Simulation summary

According to DFT (r2SCAN), an extra Ru atom in hydrogenated amorphous silicon carbonitride (SiCN:H) with 39% H (charge -1, Fermi level at mid-gap, mean over cells' lowest sites) (remark: not checked against measurements; the glass is a bond-switching model) has a dissolution energy relative to bulk Ru of 2.79 eV and a solution energy relative to an isolated Ru atom of -3.48 eV.

According to ωB97M-V/C-PCM//B3LYP-D4 with no outer waters, the reaction [VO(H2O)5]²⁺ + NH3 ⇌ [VO(NH3)(H2O)4]²⁺ + H2O in aqueous solution (remark: the same calculation in ωB97M-V/SMD missed its lab check) has a log10 K_assoc at T = 25 °C of 7.4.

At the r²SCAN+rVV10 level, the reaction MoCl5 → MoCl4* + Cl* at a full inhibitor layer of acetic acid (bound by AcOH → C2H3O2* + H*; 3.2 per nm²), less one molecule per cell, on bare C54-TiSi2(001) (1.57 nm² cell) (remark: the slab has a lower form) shows a Bader atomic charge of the Ti atom taking part in the reaction, at the transition state of 1.40 e, a Bader atomic charge of the Si atom taking part in the reaction, at the transition state of -0.43 e, a Bader atomic charge of the Mo atom taking part in the reaction, at the transition state of 1.21 e and a Bader atomic charge of the Cl atom taking part in the reaction, at the transition state of -0.65 e.

According to r²SCAN+rVV10, tetragonal (P42/nmc) Hf0.5Zr0.5O2 with S on 6.25% of the anion sites (zero pressure, one Hf16Zr16O60S4 SQS) (remark: the tetragonal cell is distorted, and is tetragonal only on average) has an effective coordination number (ECN) of S of 3.8 and an average first-shell bond length of S of 2.564 angstrom.

At the rev-vdW-DF2//r²SCAN+rVV10 level, the reaction O(surface) + F2(g) → 2 F(surface) + 1/2 O2(g) on rearranged form of fluorinated wurtzite ZnO(10-10), with F, after replacing 3.0 O per nm² by 2 F each (1.34 nm² cell) (remark: not checked against measurements; a rebuilt layer, which a real surface needn't reach) shows a mean energy of reaction for building up this coverage from zero of -4.17 eV.

According to DFT (LDA), polar orthorhombic (Pca21) HfO2 with Ce on 6.25% of the cation sites ((001) film at -3% biaxial strain, one quasi-random Hf30Ce2O64 cell, uniform polarization reversal through the tetragonal structure) (remark: the same calculation in r2SCAN+rVV10 missed its lab check; real films switch at far lower fields) has a homogeneous-switching coercive field from the path's steepest slope, forward of 16.0 MV/cm and an Ec,int from the path's maximum slope, backward direction of 15.6 MV/cm.

At the r²SCAN on HSE06 geometries level, the point defect Co_Ga in InGaZnO4 (#10) (Ga and Zn ordered in rows, charge +1, spin 3/2, about Cs symmetry, nucleus: Ga with 5 O at 1.86 to 2.14 Å, 3.32 Å from the atom with the most spin, mean of 2 alike) (remark: the ground state is unsure; the isotropic part lacks core polarization; in a test radical the isotropic part was over 25% off the all-electron value) shows an isotropic hyperfine parameter a(⁶⁹Ga) of 5.73 MHz and an axial hyperfine coupling constant b of ⁶⁹Ga (with A∥ = a + 2b) of 1.29 MHz.

According to ωB97M-V//PBE0-D3(BJ), the gas-phase reaction NbF4I → NbF4 + I (remark: not checked against measurements) has a reaction enthalpy for bond cleavage at 298 K of 184.1 kJ mol⁻¹, a Gibbs free energy change of the reaction at 298 K and 1 bar of 144 kJ mol⁻¹, a Gibbs free energy change of the reaction at 500 K and 1 bar of 116 kJ mol⁻¹ and a Gibbs free energy change of the reaction at 700 K and 1 bar of 88 kJ mol⁻¹.

According to hybrid DFT (HSE06), a vacancy of Zr in free-standing monolayer 1T-ZrS2 (remark: one charge is never the lowest in HSE06 (negative U); such values missed their lab check) has an E(+2/+1) - E_VBM of 0.75 eV, an E_CBM - E(+2/+1) of 1.30 eV, a vacuum-referenced (+2/+1) charge transition level of -6.36 eV, an E(+1/0) - E_VBM of 0.19 eV, an E_CBM - E(+1/0) of 1.87 eV and a vacuum-referenced (+1/0) charge transition level of -6.92 eV.

According to r²SCAN+rVV10, HF adsorbed on hydroxylated monoclinic HfO2(-111), with 2.3 terminal OH, 2.3 bridging OH and 2.3 H2O per nm² (coverage 0.76 per nm², intact) (remark: at best metastable, as a reacted form is lower in r2SCAN+rVV10) has a deformation energy of the surface of 0.18 eV, an adsorbate distortion energy of 0.15 eV, an adsorbate-surface interaction energy E_int at the adsorbed geometry of -1.14 eV, a nonlocal vdW term of the adsorption energy of -0.08 eV, a change in zero-point energy upon adsorption of 0.07 eV and a highest harmonic wavenumber of the adsorbate of 2595 cm-1.

At the PBE0-D3(BJ)//ωB97X-D3(BJ) level, the gas-phase oxidative addition of NH3 to Co(CH2CHCH2)(CO)2 to form CoH(CH2CHCH2)(NH2)(CO)2 (remark: the same calculation in ωB97M-V missed its lab check on transition metals' reaction enthalpies; a species has a lower, rearranged form) shows a heat of reaction ΔH at 298 K of 122.5 kJ mol⁻¹.

According to HSE06-D3(BJ)//r²SCAN+rVV10, the reaction PH3 → PH2* + H* (with the H going to the surface's O, opening one of the surface's Si-O bonds) on a-SiO2 (4.1 OH/nm²) (1.45 nm² of surface per supercell) (remark: r2SCAN+rVV10 missed its lab check on barriers; one patch of a glass that a learned potential made; the slab has a lower form) has a reaction barrier from the adsorbed state of 2.40 eV and a ΔETS (vs. separated reactants) of 1.85 eV.

According to r²SCAN+rVV10//rev-vdW-DF2, the reaction TaH2(Cp)* → TaH2* + (Cp)* on Si-terminated TaSi2(10-12) (remark: this method puts whole depositions too far uphill; the surface itself rearranges) has an energy of reaction with all species adsorbed separately of 2.05 eV.

At the transition-state theory on RPBE with r²SCAN+rVV10's prefactor level, a single Au adatom at a densely packed step edge of Cu(100) (remark: the same calculation in r2SCAN+rVV10 missed its lab check on barriers) shows a per-path rate constant for adatom hopping on the terrace at 25 °C of 29000 s⁻¹, a per-path rate constant for adatom hopping on the terrace at 100 °C of 1.1e+06 s⁻¹, a per-path rate constant for adatom hopping on the terrace at 250 °C of 6.8e+07 s⁻¹ and a per-path rate constant for adatom hopping on the terrace at 400 °C of 6.8e+08 s⁻¹.

According to DFT (r2SCAN), an O atom (neighbours Zn at 1.91 Å (which has 4 O), Zn at 2.00 Å (4 O), Zn at 2.01 Å (4 O), Zn at 2.05 Å (4 O)) in amorphous In-Zn oxide (In:Zn = 1:5) (defect-free, quenched sample 2) (remark: not checked against measurements; a learned potential made the glass) has an O 1s XPS binding energy shift (initial-state approximation) referenced to the mean of all O sites in the defect-free film of -0.26 eV.

According to r²SCAN-D4//ωB97X-D3(BJ), the gas-phase dissociation SiMe(OEt) → SiMe + OEt (remark: not checked against measurements; a structure keeps a stray imaginary mode) has a BDE(0 K) of 4.44 eV.